crystal  symmetry  system  method  remark  result  measured
tetragonal Ag2CdSnTe4  I-42m, no. 121  -  HSE06+D3  -  theoretical minimum direct energy gap 0.70 eV; theoretical electronic band gap E_g with SOC included 0.46 eV; mass per unit volume 6.18 g/cm^3; signed distance to the hull of all other phases (positive above) 51 meV/atom  -
tetragonal Be7C2N2  P-4m2, no. 115  -  r²SCAN  -  K_0 202 GPa  -
orthorhombic manganese monoboride (MnB)  Cmcm, no. 63  -  revTPSS  -  E_f -0.6 eV/atom  MnB (orthorhombic, Pnma): formation enthalpy = -75.3 kJ/mol (298.15 K)
hexagonal V4CAs3  P6_3/mmc, no. 194  -  PBEsol  -  mass per unit volume 7.03 g/cm^3; signed distance to the hull of all other phases (positive above) 17 meV/atom; density of states at the Fermi level 0.41 per eV per atom  -
orthorhombic Ba3MgGeN4  Pnna, no. 52  (001) facet  r²SCAN  -  surface formation energy 0.7 J/m2  -
tetragonal Li2CaTiO4  I-42m, no. 121  (001) facet  r²SCAN  may be polar  surface formation energy 2.0 J/m2  -
orthorhombic NbGaSi  Fdd2, no. 43  spin-orbit: if heavy  r²SCAN  -  electrical resistivity of a square nanowire 8 nm wide at 300 K (r2SCAN, with any SOC correction) 36.1 μΩ·cm  -
monoclinic SmBiAl2Mo2O12  Pc, no. 7  -  r2SCAN+U  -  K_0 147 GPa  -
tetragonal ordered Cs2Hg0.5Cd0.5Sn  P4_2/m, no. 84  -  HSE06  -  theoretical electronic band gap 1.0 eV  -
trigonal TlCu3O2  P-3m1, no. 164  temperature: 300  Boltzmann equation in PET-MAD, on a structure that the potential relaxed and DFT didn't  -  mean relative phonon linewidth at 300 K (BTE, machine-learning potential) 15.07 %  -
rhombohedral V2W2O11  R-3m, no. 166  -  r2SCAN+U  -  K_0 53 GPa  -
orthorhombic MgSnAsP  I2_12_12_1, no. 24  -  r2SCANh  -  mean atomic volume 26 Å3/atom  -
tetragonal MgTlBi  P4/nmm, no. 129  -  r2SCAN+rVV10  -  G 7 GPa; tensile modulus 20 GPa  -
monoclinic La2Nb12W3O37  C2/m, no. 12  (20-1) facet  r²SCAN  -  work function 3.0 eV  -
orthorhombic zinc dichloride  -  -  HSE06+D3  -  highest zone-centre vibrational wavenumber from HSE06, excluding the LO shift 316 cm-1; HSE06 Raman efficiency of the most intense line above 50 cm⁻¹ 121.9 10⁻⁹ per cm and steradian; HSE06 area fraction of the strongest peak in the Raman spectrum 47 %; HSE06 Raman efficiency summed over all non-longitudinal modes above 50 cm⁻¹ 257.7 10⁻⁹ per cm and steradian; frequency of the highest-intensity Raman-active mode at the HSE06 level 230 cm-1  -
hexagonal TiRe4N3  P-6m2, no. 187  -  r²SCAN  -  K_0 388 GPa  -